Simulation summary

- BPS$_4$ (boron thiophosphate) (space group I222): r2SCAN+rVV10 B 2p electron count per atom (filled states) 2.3, P 3p electron count per atom (filled states) 2.8, S 3p electron count per atom (filled states) 4.3, occupied S 3p band centre relative to the VBM -2.97 eV
- Zr2Rh5As (space group Pbam): DFT-r2SCAN As 4p electron count per atom (filled states) 3.4, mean energy of the filled arsenic 4p states measured from the Fermi level -5.27 eV
- KV$_3$O$_6$(SeO$_3$)$_2$ (space group P6$_3$): DFT-r2SCAN K 3p electron count per atom (filled states) 6.0, occupied K 3p band centre relative to the VBM -11.51 eV, V 3d electron count per atom (filled states) 2.9, occupied V 3d band centre relative to the VBM -3.17 eV, Se 4p electron count per atom (filled states) 2.0, occupied Se 4p band centre relative to the VBM -4.70 eV
- copper nickel platinum oxide CuNiPtO$_4$ (space group Imma): r2SCAN+U Cu 3d electron count per atom (filled states) 9.3, occupied Cu 3d band centre relative to the VBM -3.93 eV, Ni 3d electron count per atom (filled states) 8.2, occupied Ni 3d band centre relative to the VBM -3.24 eV, Pt 5d electron count per atom (filled states) 7.6, occupied Pt 5d band centre relative to the VBM -4.25 eV
- La-Y-In compound La$_2$Y$_3$In$_4$ (space group P2$_1$/c): DFT-r2SCAN La 5d electron count per atom (filled states) 2.0, mean energy of the filled lanthanum 5d states measured from the Fermi level -1.24 eV, La 4f electron count per atom (filled states) 0.1, mean energy of the filled lanthanum 4f states measured from the Fermi level -0.72 eV, Y 4d electron count per atom (filled states) 1.8, mean energy of the filled yttrium 4d states measured from the Fermi level -1.31 eV
- Mn$_2$Sb$_2$O$_7$ (manganese pyroantimonate) (space group P3$_1$21): r2SCAN+U Mn 3d electron count per atom (filled states) 5.1, occupied Mn 3d band centre relative to the VBM -2.96 eV, Sb 5s electron count per atom (filled states) 0.6, occupied Sb 5s band centre relative to the VBM -9.66 eV, Sb 5p electron count per atom (filled states) 1.1, occupied Sb 5p band centre relative to the VBM -6.29 eV
- Au3Sn4 (space group C2/m): DFT-r2SCAN Au 5d electron count per atom (filled states) 9.6, mean energy of the filled gold 5d states measured from the Fermi level -5.24 eV, Sn 5s electron count per atom (filled states) 1.7, mean energy of the filled tin 5s states measured from the Fermi level -7.04 eV, Sn 5p electron count per atom (filled states) 2.5, mean energy of the filled tin 5p states measured from the Fermi level -3.54 eV
- Na$_3$ScI$_4$Br$_2$ (space group C2): r2SCAN+rVV10 Sc 3d electron count per atom (filled states) 1.6, I 5p electron count per atom (filled states) 5.5, occupied I 5p band centre relative to the VBM -1.21 eV, Br 4p electron count per atom (filled states) 5.6, occupied Br 4p band centre relative to the VBM -2.13 eV
- calcium magnesium germanide CaMg$_2$Ge$_2$ (space group P4/nmm): DFT-r2SCAN Ge 4s electron count per atom (filled states) 1.7, mean energy of the filled germanium 4s states measured from the Fermi level -8.23 eV, Ge 4p electron count per atom (filled states) 4.0, mean energy of the filled germanium 4p states measured from the Fermi level -2.18 eV
- Y-Zn-Sn compound Y$_5$Zn$_2$Sn (space group I4/mcm): DFT-r2SCAN Y 4d electron count per atom (filled states) 2.2, mean energy of the filled yttrium 4d states measured from the Fermi level -1.30 eV, Zn 3d electron count per atom (filled states) 9.9, mean energy of the filled zinc 3d states measured from the Fermi level -7.04 eV, Sn 5s electron count per atom (filled states) 1.4, mean energy of the filled tin 5s states measured from the Fermi level -7.39 eV
- LaNiRhGaP (space group P4/nmm): DFT-r2SCAN Rh 4d electron count per atom (filled states) 8.3, mean energy of the filled rhodium 4d states measured from the Fermi level -3.25 eV, Ga 4s electron count per atom (filled states) 1.1, mean energy of the filled gallium 4s states measured from the Fermi level -6.45 eV, Ga 4p electron count per atom (filled states) 2.3, mean energy of the filled gallium 4p states measured from the Fermi level -2.94 eV
- La$_2$RuIrB$_2$N$_2$ (space group P$\bar{4}$m2): DFT-r2SCAN La 5d electron count per atom (filled states) 1.6, mean energy of the filled lanthanum 5d states measured from the Fermi level -3.28 eV, La 4f electron count per atom (filled states) 0.2, mean energy of the filled lanthanum 4f states measured from the Fermi level -2.45 eV, Ru 4d electron count per atom (filled states) 7.3, mean energy of the filled ruthenium 4d states measured from the Fermi level -2.30 eV
- W2OF8 (space group P1): r2SCAN+U+rVV10 W 5d electron count per atom (filled states) 3.0, occupied W 5d band centre relative to the VBM -5.64 eV, O 2p electron count per atom (filled states) 4.8, occupied O 2p band centre relative to the VBM -4.84 eV, F 2p electron count per atom (filled states) 5.5, occupied F 2p band centre relative to the VBM -5.40 eV
- CsGaS3 (space group P21/c): r2SCAN+rVV10 Cs 5p electron count per atom (filled states) 6.0, occupied Cs 5p band centre relative to the VBM -7.83 eV, Ga 4s electron count per atom (filled states) 1.0, occupied Ga 4s band centre relative to the VBM -7.39 eV, Ga 4p electron count per atom (filled states) 1.7, S 3p electron count per atom (filled states) 4.6
- Ba-Au-Sn-Bi compound Ba$_2$Au$_4$Sn$_3$Bi (space group P$\bar{4}$m2): DFT-r2SCAN Sn 5p electron count per atom (filled states) 3.2, mean energy of the filled tin 5p states measured from the Fermi level -2.74 eV, Bi 6s electron count per atom (filled states) 1.9, mean energy of the filled bismuth 6s states measured from the Fermi level -11.03 eV, Bi 6p electron count per atom (filled states) 3.6, mean energy of the filled bismuth 6p states measured from the Fermi level -3.09 eV
- Ba(OH)Cl·2H$_2$O (space group P4/nmm): r2SCAN+rVV10 Cl 3p electron count per atom (filled states) 5.8, occupied Cl 3p band centre relative to the VBM -1.32 eV
- Ti-Co-Cu compound TiCo$_2$Cu (space group Fm$\bar{3}$m): DFT-r2SCAN Ti 3d electron count per atom (filled states) 3.0, mean energy of the filled titanium 3d states measured from the Fermi level -1.86 eV, Co 3d electron count per atom (filled states) 7.8, mean energy of the filled cobalt 3d states measured from the Fermi level -1.89 eV, Cu 3d electron count per atom (filled states) 9.7, mean energy of the filled copper 3d states measured from the Fermi level -2.99 eV
- tantalum ruthenium germanide TaRuGe (space group Ima2): DFT-r2SCAN Ge 4p electron count per atom (filled states) 2.9, mean energy of the filled germanium 4p states measured from the Fermi level -4.56 eV
- Sc-Mg-Co compound ScMgCo (space group I4mm): DFT-r2SCAN Sc 3d electron count per atom (filled states) 2.1, mean energy of the filled scandium 3d states measured from the Fermi level -1.39 eV, Co 3d electron count per atom (filled states) 8.0, mean energy of the filled cobalt 3d states measured from the Fermi level -1.68 eV
- Y-Rh-Pd compound Y$_4$Rh$_2$Pd (space group R$\bar{3}$m): DFT-r2SCAN Y 4d electron count per atom (filled states) 2.0, mean energy of the filled yttrium 4d states measured from the Fermi level -2.19 eV, Rh 4d electron count per atom (filled states) 8.4, mean energy of the filled rhodium 4d states measured from the Fermi level -2.53 eV, Pd 4d electron count per atom (filled states) 9.3, mean energy of the filled palladium 4d states measured from the Fermi level -3.63 eV
- Mg-Zr compound Mg$_5$Zr$_3$ (space group Cmmm): DFT-r2SCAN Zr 4d electron count per atom (filled states) 3.6, mean energy of the filled zirconium 4d states measured from the Fermi level -1.22 eV
- Rh-Ir-Zn-Ga compound RhIr$_2$Zn$_3$Ga$_3$ (space group P$\bar{6}$2m): DFT-r2SCAN Rh 4d electron count per atom (filled states) 8.5, mean energy of the filled rhodium 4d states measured from the Fermi level -2.92 eV, Ir 5d electron count per atom (filled states) 8.3, mean energy of the filled iridium 5d states measured from the Fermi level -2.73 eV, Zn 3d electron count per atom (filled states) 9.9, mean energy of the filled zinc 3d states measured from the Fermi level -7.46 eV
- KLi$_6$SbO$_6$ (space group R$\bar{3}$m): DFT-r2SCAN K 3p electron count per atom (filled states) 5.9, occupied K 3p band centre relative to the VBM -12.75 eV, Sb 5s electron count per atom (filled states) 0.7, occupied Sb 5s band centre relative to the VBM -7.10 eV, Sb 5p electron count per atom (filled states) 1.1, occupied Sb 5p band centre relative to the VBM -3.90 eV
- Sr$_3$CrSbO$_7$ (space group I4mm): r2SCAN+U Cr 3d electron count per atom (filled states) 4.1, occupied Cr 3d band centre relative to the VBM -2.45 eV, Sb 5s electron count per atom (filled states) 0.6, occupied Sb 5s band centre relative to the VBM -10.45 eV, Sb 5p electron count per atom (filled states) 1.0, occupied Sb 5p band centre relative to the VBM -7.25 eV
- Hf2ZrNi2Rh2As4 (space group Pm): DFT-r2SCAN Rh 4d electron count per atom (filled states) 8.3, mean energy of the filled rhodium 4d states measured from the Fermi level -2.78 eV, As 4s electron count per atom (filled states) 1.5, mean energy of the filled arsenic 4s states measured from the Fermi level -12.08 eV, As 4p electron count per atom (filled states) 3.7, mean energy of the filled arsenic 4p states measured from the Fermi level -4.28 eV
- GdMoO4Br (space group P-1): DFT-r2SCAN O 2p electron count per atom (filled states) 4.7, occupied O 2p band centre relative to the VBM -3.73 eV, Br 4p electron count per atom (filled states) 5.4, occupied Br 4p band centre relative to the VBM -1.33 eV
- monoclinic double perovskite Sr$_2$HoSbO$_6$: DFT-r2SCAN O 2p electron count per atom (filled states) 5.1, occupied O 2p band centre relative to the VBM -1.50 eV
- YNb6Sn6 (space group P6/mmm): DFT-r2SCAN Sn 5p electron count per atom (filled states) 2.7, mean energy of the filled tin 5p states measured from the Fermi level -2.72 eV
- LuFeB4 (space group Pbam): DFT-r2SCAN B 2p electron count per atom (filled states) 2.5, mean energy of the filled boron 2p states measured from the Fermi level -4.92 eV
- Ba-Pt-Ga compound BaPt$_5$Ga$_3$ (space group Cmcm): DFT-r2SCAN Ba 5p electron count per atom (filled states) 5.9, mean energy of the filled barium 5p states measured from the Fermi level -13.39 eV, Pt 5d electron count per atom (filled states) 9.0, mean energy of the filled platinum 5d states measured from the Fermi level -3.25 eV, Ga 4s electron count per atom (filled states) 1.3, mean energy of the filled gallium 4s states measured from the Fermi level -7.00 eV
- cesium uranium hafnium oxide Cs$_2$U$_3$HfO$_{12}$ (space group R$\bar{3}$m): DFT-r2SCAN Cs 5p electron count per atom (filled states) 6.0, occupied Cs 5p band centre relative to the VBM -6.78 eV, U 6d electron count per atom (filled states) 1.7, occupied U 6d band centre relative to the VBM -3.20 eV, U 5f electron count per atom (filled states) 2.4, occupied U 5f band centre relative to the VBM -1.93 eV
- Ti-Ta-W-Ru compound TiTaWRu (space group P4mm): DFT-r2SCAN Ru 4d electron count per atom (filled states) 7.3, mean energy of the filled ruthenium 4d states measured from the Fermi level -2.88 eV